1. CoLa2O6Zn (R-3): r2SCAN+U band gap pressure coefficient 13.1 meV/GPa, computed V(dE_g/dV) -2.27 eV, computed dE_g^dir/d ln V -2.09 eV, volume dependence of the magnetic moment, ∂ln m/∂ln V 1.66, bulk modulus under hydrostatic loading 173 GPa
2. K2S5 (P2_12_12_1): r2SCAN+rVV10 band gap pressure coefficient -35.6 meV/GPa, computed V(dE_g/dV) 0.64 eV, computed dE_g^dir/d ln V 0.76 eV, bulk modulus under hydrostatic loading 17.9 GPa
3. AuBaLaS3 (Cmcm): r2SCAN+rVV10 band gap pressure coefficient -15.0 meV/GPa, computed V(dE_g/dV) 0.82 eV, computed dE_g^dir/d ln V -1.27 eV, bulk modulus under hydrostatic loading 54.5 GPa
4. O12Tl2W3Zr (C2): r²SCAN band gap pressure coefficient -26.2 meV/GPa, computed V(dE_g/dV) 2.11 eV, computed dE_g^dir/d ln V 2.08 eV, bulk modulus under hydrostatic loading 80.7 GPa
5. IrO6Sc3 (R-3): r²SCAN band gap pressure coefficient 10.0 meV/GPa, computed V(dE_g/dV) -1.97 eV, computed dE_g^dir/d ln V -1.97 eV, bulk modulus under hydrostatic loading 197 GPa
6. SrNb2O6 (P-31m): r²SCAN band gap pressure coefficient 3.2 meV/GPa, computed V(dE_g/dV) -0.28 eV, computed dE_g^dir/d ln V -0.64 eV, bulk modulus under hydrostatic loading 87.1 GPa
7. CsTe2Y (R-3m): r2SCAN+rVV10 band gap pressure coefficient -85.8 meV/GPa, computed V(dE_g/dV) 2.66 eV, computed dE_g^dir/d ln V 1.18 eV, bulk modulus under hydrostatic loading 31.0 GPa
8. α-O6P2Zn: r²SCAN band gap pressure coefficient 53.1 meV/GPa, computed V(dE_g/dV) -4.46 eV, computed dE_g^dir/d ln V -3.91 eV, bulk modulus under hydrostatic loading 84.0 GPa